Simulation summary

Within ωB97X-D3(BJ), gaseous Hf(MeCp)2Me(OMe)⁻ (doublet, anion of: methoxo(methyl)bis(methylcyclopentadienyl)hafnium) (remark: more diffuse functions might bind the anion more; the ion is at best metastable) is found to have a MeCp-Hf-MeCp angle of 135 degrees, a smallest MeCp-Hf-O angle of 106 degrees and a largest MeCp-Hf-O angle of 107 degrees.
F⁻-induced scission of the Si-Cl bond of the halogen-etched Si model cluster SiH(SiH3)2-Cl in water (microsolvated by 3 extra waters, 1 mol/L etchant, associative route) was studied in ωB97M-V/SMD//B3LYP-D4 (remark: this method missed its lab check; no saddle was found, so a constrained structure stands in for it), where its free energy of the second transition state (Si–Cl bond breaking) relative to the isolated reactants at 25 °C equals -0.3 kJ/mol.
The reaction O-H* + RuCpEt(CO)2 → O-Ru(C5H5)(CO)2* + C2H6 (RuCpEt(CO)2 = dicarbonyl(cyclopentadienyl)(ethyl)ruthenium) at a full inhibitor layer of bis(dimethylamino)dimethylsilane (bound by SiMe2(NMe2)2 + H* → SiC4H12N* + C2H7N; 0.7 per nm²) on methylated amorphous SiO2 (a model of SiOCH), with 2.8 Si-CH3 and 1.4 OH per nm² (1.45 nm² cell, gas at 10 Pa) was studied in transition-state theory on ωB97M-V//r2SCAN+rVV10 (remark: not checked against measurements; an unconfirmed saddle; one patch of a glass that a learned potential made; the separated products may be too high; the slab may have a lower form; with estimated vibrations), where its log10 of the net rate per site in s⁻¹ at 150 °C, ignoring competing reactions equals -19.4, its log10 of the net rate per site in s⁻¹ at 250 °C, ignoring competing reactions equals -15.9 and its log10 of the net rate per site in s⁻¹ at 350 °C, ignoring competing reactions equals -13.6.
an isolated pair of neutral Ti and Ba atoms (lowest electronic state found, relative to the separate atoms) was studied in scalar-relativistic ωB97M-V (remark: not checked against measurements), where its interaction potential at an internuclear distance of 0.7 Å equals 637.2 eV, its interaction potential at an internuclear distance of 0.8 Å equals 403.4 eV, its interaction potential at an internuclear distance of 0.9 Å equals 266.5 eV, its interaction potential at an internuclear distance of 1 Å equals 176.7 eV, its interaction potential at an internuclear distance of 1.1 Å equals 116.3 eV and its interaction potential at an internuclear distance of 1.2 Å equals 78.54 eV.
A W_i center in C-type dysprosium oxide was studied in DD-RSH-CAM, where its d_NN(W–O) at q = 0 equals 2.27 Å.
A (331) slab of nickel disilicide (fluorite structure, unreconstructed, terrace ending in a whole Si-Ni-Si layer, vicinal to (111), third lowest-energy edge termination in PBEsol at midway chemical potentials, whose least coordinated atom is Si with 4 neighbours, with 1 more Si atom per period than the crystal and its terraces would have) was studied in r2SCAN+rVV10 on rescaled PBEsol geometries (remark: not checked against measurements), where its electron work function equals 5.06 eV.
The reaction Mg* + 2 Cl* + NH3(g) → Mg vacancy + MgCl(NH2)(g) + HCl(g) at a top Mg atom (originally bonded to 5 Cl) on MgCl2(10-14) facet (A = 1.56 nm² per surface cell) was studied in r2SCAN+rVV10 (remark: this method missed its lab check on which materials etch), where its energy change of the overall reaction per etched atom equals 4.90 eV.
Mo substituted at the Ta position in non-crystalline TaN (site-averaged) was studied in r2SCAN (remark: not checked against measurements; a learned potential made the glass; other atoms move most in some hops; some hops don't start from their lowest state; the electronic state varies in some hops; some hops differ from the host atom's; sites were chosen for an easy hop of the host's atom), where its activation energy offset from tantalum self-diffusion by vacancy hopping (migration energy difference minus vacancy binding energy) equals -0.17 eV.
Sb-doped 4H-SiC (P6₃mc, 1.0×10²¹ cm⁻³, 2.08% of Si sites substituted) (neutral impurity under periodic boundary conditions, hexagonal-layer site surrounded by 4 C, site-symmetry group 3m, cell held at the undoped r2SCAN lattice, without spin-orbit coupling) was studied in TASK on r2SCAN geometries (remark: not checked against measurements; another form is close in energy, and other methods may prefer it), where its rms electron–impurity matrix element times supercell volume at momentum transfer 1.18 Å⁻¹, 0.00 eV from the band edge equals 17 eV Å³.
CH3C(CH2)NC(CH3)NC(CH2)CH3/δ-Ni2Si(100) (Ni-terminated, axes b < a < c) was studied in optB88-vdW//rev-vdW-DF2 (remark: the same calculation in rev-vdW-DF2 missed its lab check), where its E_f [CH4(g)/NH3(g)/H2(g) reference] equals 6.22 eV.
Within LDA, polar orthorhombic (Pca21) Hf0.5Zr0.5O2 with La on 12.5% of the cation sites and Ta on 12.5% of the cation sites (stress-free, one quasi-random Hf12Zr12La4Ta4O64 cell, single domain, axis 1 the long one and 3 along the polarization as counted from fluorite) (remark: not checked against measurements) is found to have a piezoelectric stress constant e33 of -2.12 C/m2, a piezoelectric stress constant e31 of -2.53 C/m2, a piezoelectric stress constant e32 of -1.61 C/m2, a piezoelectric stress constant e15 of -0.12 C/m2 and a piezoelectric stress constant e24 of 1.09 C/m2.
An O atom (bonded to 3 In and 1 Ga; 3.43 Å from the defect) at an O vacancy (charge +2; the missing O was bonded to 1 In and 2 Ga; nearest metals Ga at 1.9 Å, In at 2.5 Å, Ga at 2.7 Å, In at 3.4 Å and Ga at 3.5 Å) in amorphous In-Ga oxide (In:Ga = 1:1) was studied in r2SCAN (remark: such values missed their lab check; a learned potential made the glass; includes a lasting rearrangement of the glass), where its ¹⁷O quadrupolar coupling constant C_Q equals 3.11 MHz and its EFG asymmetry parameter η equals 0.19.